First-principles data

With LDA, we obtain for RbMg4PAs2 (P4/mmm) a C33 of 47.30 GPa, a C44 of 8.98 GPa, a Hill-averaged Poisson ratio of 0.253, a speed of sound (longitudinal, polycrystalline) of 4.296 km/s, an isotropic aggregate VS of 2.470 km/s and a Debye temperature from elastic constants of 283.9 K.
Calculations on Cd4BeSTe4 (R3m) with PBEsol yield a C33 of 86.57 GPa, a C44 of 14.19 GPa, a Hill-averaged Poisson ratio of 0.341, a speed of sound (longitudinal, polycrystalline) of 3.493 km/s, an isotropic aggregate VS of 1.716 km/s and a Debye temperature from elastic constants of 185.2 K.
With r2SCAN+D3(BJ), we obtain for TiWS2Se2 (P-3m1) a C33 of 53.34 GPa, a C44 of 10.88 GPa and a Hill-averaged Poisson ratio of 0.255.
Calculations on Ni4Cd3Al (I4/mmm) (using the Pd4Cd3Al cell parameters) with PBEsol yield a C33 of 77.28 GPa, a C44 of 38.92 GPa, an isotropic aggregate VS of 1.829 km/s and a Debye temperature from elastic constants of 242.3 K.
With r2SCAN, we obtain for Cd3BN3 (P4/mmm) a C33 of 183.7 GPa, a C44 of 25.49 GPa, a Hill-averaged Poisson ratio of 0.366, a speed of sound (longitudinal, polycrystalline) of 4.907 km/s, an isotropic aggregate VS of 2.256 km/s and a Debye temperature from elastic constants of 317.5 K.
Calculations on Sc5IrGa2 (I4/mmm) (using the Ti5IrGa2 cell parameters) with PBEsol yield a C33 of 167.3 GPa, a C44 of 89.20 GPa, a Hill-averaged Poisson ratio of 0.406, a speed of sound (longitudinal, polycrystalline) of 5.143 km/s, an isotropic aggregate VS of 2.044 km/s and a Debye temperature from elastic constants of 278.8 K.
Calculations on Mg3S2Se (R3m) with r2SCAN yield a C33 of 89.19 GPa, a C44 of 17.60 GPa, a Hill-averaged Poisson ratio of 0.343, a speed of sound (longitudinal, polycrystalline) of 5.725 km/s, an isotropic aggregate VS of 2.800 km/s and a Debye temperature from elastic constants of 325.4 K.
With r2SCAN, we obtain for WRu8 (I4/mmm) a C33 of 483.7 GPa, a C44 of 235.2 GPa, a Hill-averaged Poisson ratio of 0.276, a speed of sound (longitudinal, polycrystalline) of 6.522 km/s, an isotropic aggregate VS of 3.628 km/s and a Debye temperature from elastic constants of 501.4 K.
Calculations on Ta3B2 (P4/mbm) with r2SCAN yield a C33 of 494.7 GPa, a C44 of 217.9 GPa, a Hill-averaged Poisson ratio of 0.205, a speed of sound (longitudinal, polycrystalline) of 6.017 km/s, an isotropic aggregate VS of 3.667 km/s and a Debye temperature from elastic constants of 518.6 K.
With PBEsol, we obtain for Sc4RuPd2Zn (R-3m) a C33 of 187.7 GPa, a C44 of 48.19 GPa, a Hill-averaged Poisson ratio of 0.321, a speed of sound (longitudinal, polycrystalline) of 5.188 km/s, an isotropic aggregate VS of 2.667 km/s and a Debye temperature from elastic constants of 344.7 K.
Calculations on ZnAs2Te (R3m) with BEEF-vdW yield a C33 of 58.40 GPa, a C44 of 19.76 GPa and a Hill-averaged Poisson ratio of 0.268.
Calculations on Zr2Te (P63/mmc) (on the lattice of Ti2Te) with HSE06 yield a C33 of 372.7 GPa, a C44 of 109.3 GPa, a Hill-averaged Poisson ratio of 0.358, a speed of sound (longitudinal, polycrystalline) of 5.802 km/s, an isotropic aggregate VS of 2.732 km/s and a Debye temperature from elastic constants of 339.0 K.
Calculations on SrPtBr6 (R-3) (on the lattice of SrNiBr6) with r2SCAN yield a C33 of 53.05 GPa, a C44 of 14.56 GPa, a Hill-averaged Poisson ratio of 0.348, a speed of sound (longitudinal, polycrystalline) of 3.101 km/s, an isotropic aggregate VS of 1.496 km/s and a Debye temperature from elastic constants of 162.6 K.
Calculations on cesium hexafluorobromate(V) (R-3m) with r2SCAN yield a C33 of 22.29 GPa, a C44 of 7.06 GPa, a Hill-averaged Poisson ratio of 0.315, a speed of sound (longitudinal, polycrystalline) of 2.439 km/s, an isotropic aggregate VS of 1.267 km/s and a Debye temperature from elastic constants of 159.9 K.
Calculations on Hf8Ru3Pd (P4/mmm) with r2SCAN yield a C33 of 207.9 GPa, a C44 of 72.69 GPa, a Hill-averaged Poisson ratio of 0.293, a speed of sound (longitudinal, polycrystalline) of 4.292 km/s, an isotropic aggregate VS of 2.324 km/s and a Debye temperature from elastic constants of 291.2 K.
With r2SCAN, we obtain for Ca2ZrTiN4 (P4mm) a C33 of 205.8 GPa, a C44 of 55.99 GPa and a Hill-averaged Poisson ratio of 0.396.
With HSE06, we obtain for delta-Pd2Al3 (P-3m1) a C33 of 279.8 GPa, a C44 of 71.14 GPa, a Hill-averaged Poisson ratio of 0.272, a speed of sound (longitudinal, polycrystalline) of 6.231 km/s, an isotropic aggregate VS of 3.486 km/s and a Debye temperature from elastic constants of 459.6 K.
Calculations on Rb3K2LiBi2 (R-3m) with r2SCAN yield a C33 of 29.15 GPa, a C44 of 2.29 GPa and a Hill-averaged Poisson ratio of 0.299.
Calculations on LaIrSiP (P4/nmm) with PBEsol yield a C33 of 200.3 GPa, a C44 of 43.26 GPa, a Hill-averaged Poisson ratio of 0.265, a speed of sound (longitudinal, polycrystalline) of 4.990 km/s, an isotropic aggregate VS of 2.823 km/s and a Debye temperature from elastic constants of 347.8 K.
Calculations on CuGa2PSe2 (I-4m2) with PBEsol yield a C33 of 107.5 GPa, a C44 of 47.12 GPa, a Hill-averaged Poisson ratio of 0.294, a speed of sound (longitudinal, polycrystalline) of 4.890 km/s, an isotropic aggregate VS of 2.642 km/s and a Debye temperature from elastic constants of 318.1 K.
With r2SCAN, we obtain for Pt4Pd4Ga (I4/mmm) (using the Pt4Ni4Ga cell parameters) a C33 of 503.5 GPa, a C44 of 147.1 GPa, a Hill-averaged Poisson ratio of 0.385, a speed of sound (longitudinal, polycrystalline) of 5.572 km/s, an isotropic aggregate VS of 2.412 km/s and a Debye temperature from elastic constants of 344.2 K.
Calculations on BaAuZn2Pb (I4mm) with HSE06 yield a C33 of 70.09 GPa, a C44 of 23.22 GPa, a Hill-averaged Poisson ratio of 0.309, a speed of sound (longitudinal, polycrystalline) of 3.001 km/s, an isotropic aggregate VS of 1.577 km/s and a Debye temperature from elastic constants of 178.6 K.
With r2SCAN, we obtain for VMnCo6 (P-6m2) a C33 of 561.8 GPa, a C44 of 124.4 GPa, a Hill-averaged Poisson ratio of 0.276, a speed of sound (longitudinal, polycrystalline) of 7.247 km/s, an isotropic aggregate VS of 4.030 km/s and a Debye temperature from elastic constants of 615.5 K.
Calculations on La3RuGa2Zn3 (P-62m) with PBEsol yield a C33 of 121.5 GPa, a C44 of 49.45 GPa, a Hill-averaged Poisson ratio of 0.296, a speed of sound (longitudinal, polycrystalline) of 3.699 km/s and a Debye temperature from elastic constants of 239.9 K.